DFT results

Compound  Space group  System  Theory  Remark  Substitution energy [eV]
HfNbTe4  P-3m1  bismuth replacing niobium, 1 in 4  rMS-RPBEl  doubtful: it includes the strain energy of another functional's geometry  1.66
Y7Ga3N2  P2/m  silicon replacing gallium (12-fold site), 1 in 6  r2SCAN+SOC  -  0.20
Sc2FeCo3  R-3m  nickel replacing iron, 1 in 4  PET-OMat-S (machine-learned potential)  -  -0.21
Rb2Sb2SSe3  P1  P substituting for Se (site 1 of 3), 1 in 12  HSE  -  2.06
PdAl4Si  R-3m  gallium replacing aluminum (4-fold site), 1 in 16  LDA  doubtful: it includes the strain energy of another functional's geometry  0.11
Ti2CSi  P6_3/mmc  gallium replacing silicon, 1 in 8  GGA-PBEsol  -  0.25
Ca2CuGe2  C2/m  hafnium replacing calcium (11-fold site), 1 in 12  r²SCAN  -  0.59
Ti3Mo3Ru7  R3m  W substituting for Mo (next to 4 Mo and 12 Ru), 1 in 12  r2SCAN+SOC  -  0.12
Sb2Se2Te  R3m  iron replacing antimony (next to 3 Se and 3 Te), 1 in 14  mBEEF  doubtful: it includes the strain energy of another functional's geometry  0.39
CaLaGaSi  Amm2  tin replacing silicon, 1 in 7  GGA-PBEsol  -  -0.04
wurtz-stannite Cu2HgSiS4  -  cobalt replacing mercury, 1 in 4  r2SCAN+rVV10  -  -0.41
K3NaZn2Sn2  Pm  calcium replacing potassium (site 3 of 3), 1 in 12  r²SCAN  doubtful  -0.14